## monoclinic HfO2, pair made of interstitial copper and a lanthanum atom occupying a hafnium lattice site, charge -1, spin 1/2, about C1 symmetry, nucleus: Hf with 7 O at 2.08 to 2.25 Å and 1 Cu at 2.59 Å, 2.59 Å from the atom with the most spin
PBEsol on HSE06 geometries results
remark: hardly checked against measurements for such a metal; this charge is never the stable one; the orbital term is left out, and may be large; the isotropic part lacks core polarization
isotropic ¹⁷⁷Hf hyperfine coupling a: 16.3 MHz
axial ¹⁷⁷Hf hyperfine coupling b (A∥ = a + 2b): 6.16 MHz